Computed values

TiZrHfSe6, nanosheet
functional: GGA-PBE
ionization energy: 5.4 eV

GeBi2SeTe3, nanosheet
functional: r²SCAN
remark: doubtful
ionization energy: 4.7 eV

TiSSe, nanosheet, cell parameters taken from SnSSe
functional: GGA-PBEsol
ionization energy: 6.0 eV

CdSeMoO6, nanosheet
functional: HSE06@PBE
ionization energy: 9.7 eV

GeSnSe4, nanosheet, in-plane ε_xx = ε_yy = +0.8%
functional: DFT-LDA
ionization energy: 6.1 eV

AgI, sheet
functional: r2SCAN+D3(BJ)
ionization energy: 5.8 eV

GaIn3Se3S, nanosheet, in-plane ε_xx = ε_yy = +1.5%
functional: r²SCAN
ionization energy: 6.2 eV

SnGeBi4Te8, nanosheet, uniaxially strained in-plane by +1.5%, normal to a shortest lattice vector
functional: GGA-PBE
ionization energy: 5.0 eV

GaSe (gallium selenide), nanosheet, ε = +1.6% along the shortest lattice translation, zero transverse strain
functional: GGA-PBEsol
ionization energy: 5.8 eV

Sc2PCl2I, nanosheet
functional: GGA-PBE
ionization energy: 4.7 eV

Zr3Hf2S10, nanosheet
functional: HSE06@PBE
ionization energy: 7.0 eV

SnS2 (tin disulfide), nanosheet, in-plane ε_xx = ε_yy = +1.5%
functional: DFT-LDA
ionization energy: 7.0 eV

SnO (tin monoxide), nanosheet
functional: GGA-PBE
ionization energy: 5.4 eV

GeS (germanium monosulfide), nanosheet, in-plane ε_xx = ε_yy = +0.5%
functional: GGA-PBE
ionization energy: 5.1 eV

In2TeSe, nanosheet, in-plane ε_xx = ε_yy = +2%
functional: SCAN
ionization energy: 5.4 eV

Sb2OTe2, nanosheet
functional: PBE+D3(BJ)
ionization energy: 4.6 eV